a-Si₃N₄ with 4.3 NH₂/nm² and 4.3 NH/nm², reaction PhSH → SPh* + H* (by S-H scission, opening one of the surface's Si-N bonds; PhSH = benzenethiol), supercell area 1.16 nm², p_gas = 10 Pa | transition-state theory on rev-vdW-DF2//r2SCAN+rVV10 (remark: this method missed its lab check on sticking probabilities; a lower path may exist; its edge-sharing tetrahedra may be unusually reactive; one patch of a glass that a learned potential made; the product can fall back, so it assumes a further step that takes 1 s; the slab has a lower form; with estimated vibrations) | log10(net TOF / s⁻¹) at 150 °C, without competing reactions -7.8 | log10(net TOF / s⁻¹) at 250 °C, without competing reactions -9.0 | log10(net TOF / s⁻¹) at 350 °C, without competing reactions -9.8 | log10(net TOF / s⁻¹) at 450 °C, without competing reactions -10.4
noncentrosymmetric orthorhombic Pca2₁ polymorph of ZrO₂, (011) thin film under +3% biaxial strain | DFT-r2SCAN (remark: not checked against measurements) | a lattice parameter 5.445 Å | b-axis lattice constant 5.088 Å | cell parameter c 5.131 Å
gas-phase electron–SiF₂I collision process yielding the SiFI⁺ fragment ion, a neutral F atom and 2 free electrons | CCSD(T)//ωB97X-D3(BJ) (remark: not checked against measurements) | thermochemical reaction threshold ΔE(0 K) 14.09 eV
low-density non-crystalline InGaZnO₄ (mass density 5.53 g/cm³), nearest metal to an H on metal at an O vacancy holding one H (charge +1) | LAK on r2SCAN geometries (remark: such values missed their lab check, which had only other elements; a learned potential made the glass; some sites aren't minima in HSE06; some sites include a lasting rearrangement of the glass) | mean magnitude of the ¹¹⁵In quadrupolar coupling constant C_Q over 6 sites where that atom is In 240 MHz | lowest absolute value of C_Q(¹¹⁵In) across 6 sites occupied by indium 178 MHz | unsigned quadrupolar coupling C_Q of the ¹¹⁵In nucleus, greatest value among 6 sites where the species is In 314 MHz | variability (1 SD) in the magnitude of the ¹¹⁵In QCC (C_Q) across 6 In-occupied sites 53 MHz
α-quartz silicon(IV) oxide, (C_Si–C_Si) defect complex, charge +1, C1 symmetry, local vibrational mode: the 5th highest of 5, mostly of atoms other than the defect's C and C | DFT-r2SCAN (remark: may lie within the host's longitudinal optical band) | normalized kinetic energy distribution (KED) weight in the mode for a neighboring O atom 1.29 Å away from the defect's C 0.30 | normalized kinetic energy distribution (KED) weight in the mode for a neighboring O atom 1.27 Å away from the defect's C 0.28 | normalized kinetic energy distribution (KED) weight in the mode for a neighboring O atom 1.28 Å away from the defect's C 0.28 | proportion of the vibrational mode's kinetic energy carried by the defect C with the larger separation from its closest O 0.02
beta-gallium sesquioxide in C2/m, Si_Ga center, Ga_tet site, +1 charge state, n_def = 1×10²⁰ cm⁻³, scattering by free carriers not included | HSE06 (partly with r2SCAN force constants) + T-matrix and Boltzmann transport (remark: the same calculation in r2SCAN missed its lab check on dopants that give free carriers; the defect's scattering is probably a little low) | average phonon-defect scattering rate at 1.5 THz 2.1 ns⁻¹ | average phonon-defect scattering rate at 2 THz 18 ns⁻¹ | average phonon-defect scattering rate at 3 THz 58 ns⁻¹ | average phonon-defect scattering rate at 4 THz 64 ns⁻¹ | average phonon-defect scattering rate at 6 THz 63 ns⁻¹
CsCl-type RuAl(110) / L12 Al3Sc(111) junction, stacking from bottom to top, 12:5 coincidence cell, strain ≤ 1.6%, close-packed rows rotated by 19° from one crystal to the next | LAK + Landauer transport (remark: the same calculation in r2SCAN missed its lab check on sharp joins of pure metals; an idealized interface) | specific resistance 2.05 fΩ m² | mean electron reflection coefficient for incidence from the bottom RuAl layer 77.9 % | average electron reflection probability on incidence from the upper Al₃Sc 44.7 % | Landauer G/A 0.2988 ×10¹⁵ S/m²
amorphous Al₂O₃ with 7.2 OH/nm², H2O adsorbed on a full inhibitor layer of ethanol (bound by EtOH + OH* → C2H5O* + H2O; 5.4 per nm²), supercell area of 1.11 nm² | optB88-vdW//r2SCAN+rVV10 (remark: r2SCAN+rVV10 missed its lab check on layers' densities and losses; one patch of a glass that a learned potential made; the reference surface relaxed to a lower form; the slab has a lower form) | energy of molecular adsorption, with negative values meaning bound -0.83 eV
the aqueous cleavage of the Si-O bond of Si(OH)3-OSi(OH)3 (a cluster model of SiO2) by water (helped by acetic acid), 3 further explicit waters, etchant at 1 mol/L, associative path | LC-ωPBE-D3(BJ)/SMD//B3LYP-D4 (remark: this method missed its lab check) | Gibbs free energy of activation ΔG‡ at 25 °C for the greatest climb from the reactants or any previously reached minimum 81.8 kJ/mol | log10(k_Eyring/s⁻¹) per bond at 25 °C with 1 mol/L etchant -1.5
freestanding (010)-oriented monoclinic HfO₂ (P21/c) thin film with a thickness of 6 cation layers, HCl adsorbed on both faces, 1 per 26 Å² on each | one-shot HSE06 on r2SCAN+rVV10 orbitals and geometries (remark: not checked against measurements; sensitive to the arrangement of H) | Δ(E_vac − E_VBM) relative to the bare film (bulk VBM, mean of the two faces) 0.09 eV
reaction GeH₂F(g) + e⁻ → GeH₂⁺(g, loosely bound complex) + F⁻(g) + e⁻ | B2GP-PLYP-D3(BJ)//ωB97X-D3(BJ) (remark: not checked against measurements) | thermochemical reaction threshold ΔE(0 K) 9.63 eV
one Li atom on free-standing monolayer h-BN with a single B vacancy, at 6% biaxial tension | HSE06+rVV10 on r2SCAN+rVV10 geometries (remark: the same calculation in r2SCAN+rVV10 missed its lab check) | binding strength at the deepest site, measured from the isolated atom (positive if bound) 4.68 eV | energy at the top of the pass-through barrier, relative to the atom far from the sheet -4.13 eV | lowest-energy-site energy with respect to an adatom on the pristine monolayer -4.52 eV | energy of the penetration transition state referenced to the adatom on the pristine sheet -3.97 eV
Si dangling bond (backed by two Si and one O) with P in place of the Si near the interface of Al2O3 on Si(001), 0.6 Å deep in Si, interface 2, bottom Si(001)/Al₂O₃ interface | HISS (remark: one site in one model; shallow levels aren't counted) | stable charge state at the Si VBM 0.00 e | stable charge state at the Si CBM -2 e
thermal ALD growth of Mo on the Mo(110) surface by alternating pulses of CpMo(η3-allyl)(CO)2 and H₂O₂, doses: 10 Pa for 2 s then 100 Pa for 10 s, with 5 s purges | a mean-field microkinetic model on rev-vdW-DF2 (worse than guessing on published processes) (remark: this model missed its lab check; the precursor already loosens a ligand as it lands; the model has no sink for the precursor's carbon, so any that stays limits growth; saturation is unsure, as dense layers rebuild the surface; rests on which adsorbates are assumed to crowd each other; the precursor may go on decomposing, so the real window may end far lower; the film may be impure) | minimum temperature of the ALD window, scanned from 50 to 400 °C 375 °C
the gas-phase dissociation Ir(Me-amd)2 → Ir(Me-amd) + Me-amd, Me-amd: N,N'-dimethylacetamidinato | ωB97M-V//ωB97X-D3(BJ) (remark: not checked against measurements) | bond dissociation energy at 0 K 5.01 eV
non-crystalline In-Zn oxide of metal composition In:Zn = 1:1, H that isn't a hydroxyl's at interstitial H (charge 0; with a neutral H atom or a hole on O) | HSE06 on r2SCAN geometries (remark: a learned potential made the glass; such forms are almost never the stable ones; most sites ionize in HSE06) | mean ¹H A_iso over 10 sites 793 MHz | lowest ¹H A_iso among 10 sites 615 MHz | highest ¹H isotropic hyperfine coupling A_iso among 10 sites 920 MHz | 1σ spread in A_iso(¹H) across 10 sites 109 MHz
gas-phase dissociation i-C3F7CN → i-C3F7 + CN, parent molecule: heptafluoroisobutyronitrile | PBE0-D3(BJ)//ωB97X-D3(BJ) (remark: not checked against measurements) | bond dissociation energy at 0 K 4.68 eV
1L-MoS₂ on polar 1L-Ga₂S₃ (α-In₂Se₃ type), 2×2/√3×√3 stacking, 30° rotation, mismatch taken up by the polar layer, its dipole and fourfold-coordinated side facing MoS₂ | optB86b-vdW (remark: not checked against measurements) | valence band maximum with respect to the top-surface vacuum level -5.691 eV | conduction band edge with respect to the vacuum level above the slab -4.353 eV
HCl(ads) on θ-CuAl₂(001) (Al-term., 13.7 O/nm² preadsorbed), A = 1.46 nm² | RPBE//rev-vdW-DF2 (remark: the same calculation in rev-vdW-DF2 missed its lab check on clean surfaces; the surface itself rearranges; the layer rearranges into a lower form than its reference; an adsorbed state may be short-lived; the layer has a lower arrangement that the search missed; may include a further rebuilding of the surface) | adsorption energy (negative values indicate binding) 0.74 eV
Cu3Au-type Ir₃Sc, structure optimized with r2SCAN | r2SCAN with spin–orbit coupling + Boltzmann transport with a constant mean free path (remark: the same calculation in r2SCAN missed its lab check) | apparent carrier density 1/(e·abs(⟨R_H⟩)) at 295 K 11.6 ×10²² cm⁻³ | Hall mobility per nm of mean free path at 295 K 0.770 cm²/(V s)
gaseous Pd(O2CH), name: (formato)palladium | ωB97M-V//ωB97X-D3(BJ) (remark: lacks the spin-orbit correction) | anion energy change on relaxation from the neutral geometry (with rearrangement) -0.53 eV
platinum monosilicide in Pnma | DFT-r2SCAN (remark: not checked against measurements) | bulk ballistic conductance per unit area along [001] at 300 K 0.391 ×10¹⁵ S/m²
4H-carborundum, Mn_Si center, 4H polytype, charge -2, spin 5/2, on the hexagonal site of Si, about C3v symmetry, nucleus: C with 3 Si at 1.81 to 1.82 Å and 1 Mn at 2.07 Å, 2.07 Å from the atom with the most spin | r2SCAN on HSE06 geometries (remark: in a test radical the isotropic part was over 25% off the all-electron value) | A_iso(¹³C) -2.90 MHz | b(¹³C) (where A∥ = a + 2b) 1.07 MHz
SiHF₃/Ru(0001) adsorption system | detailed balance with unit sticking on rev-vdW-DF2 (remark: this method missed its lab check on binding energies) | log10 k_des (s⁻¹) at 200 °C 13.3 | log10 k_des (s⁻¹) at 300 °C 13.5 | log10 k_des (s⁻¹) at 400 °C 13.6
amorphous In-Ga-Zn oxide (In:Ga:Zn = 2:3:1), 11 O atoms (those within 4 Å of the defect) at interstitial H (charge -1; as H on metal; nearest metals Ga at 1.6 Å, Zn at 1.7 Å, Ga at 2.5 Å, Ga at 3.0 Å and In at 3.0 Å) | DFT-r2SCAN (remark: not checked against measurements; a learned potential made the glass; usually not the lowest form at this charge; includes a lasting rearrangement of the glass; without the cell's charged background, about 0.2 eV higher per unit of positive charge) | average initial-state O 1s core-level binding energy shift relative to the same atoms in the defect-free structure 0.05 eV
ScF₃(100) slab at its fivefold-coordinated site, reaction Sc(OCH3)* + 2 F* → Sc vacancy + ScF2(OCH3)(g) at a top Sc atom (originally bonded to 5 F), cell area 1.62 nm² | ωB97M-V//r2SCAN+rVV10 (remark: not checked against measurements; the vacancy's form may be peculiar to r2SCAN+rVV10) | E_des of the etch product 5.67 eV
H-terminated Si(111) except at the reaction site, reaction I* + H* → HI(g) (recombinative desorption) at two neighbouring top atoms (Si-I and Si-H), surface supercell of 1.15 nm² | r2SCAN+rVV10 | zero-point energy correction to the reaction energy to the separated products -0.10 eV
bare W(110) slab, reaction [C4H7O]* + Mo(CO)6 → [C4H7O]Mo(CO)5* + CO at a full inhibitor layer of butanal (bound by butanal → C4H7O* + ½ H2; 4.0 per nm²), supercell area of 1.48 nm² | r2SCAN+rVV10 (remark: not checked against measurements; the separated products may be too high) | overall reaction energy, separated reactants to separated products 1.37 eV
Ti(0001) under 1.5% of biaxial compression | RPBE | E_vac − E_F 4.06 eV
HF* dissociation to F* and H* on Ru/Si-terminated RuSi(110) (CsCl structure) | optB88-vdW//rev-vdW-DF2 (remark: the same calculation in rev-vdW-DF2 missed its lab check) | forward activation barrier from the adsorbed reactant 0.56 eV | transition-state level on the energy profile, with the gas-phase reactant as zero 0.35 eV
one Ni atom on free-standing pristine monolayer 1T-HfSe2 | RPBE on r2SCAN+rVV10 geometries (remark: not checked against measurements; may not be converged) | through-plane migration barrier across the sheet from the landing site 1.68 eV
O vacancy in the vicinity of the a-InGaZn₄O₇/a-HfO₂ interface, 1.8 Å into the a-InGaZn₄O₇ from interface 1 | TASK (remark: one site in one model; shallow levels aren't counted; a lower structure may be missing) | stable charge state across the a-InGaZn₄O₇ band gap 2 e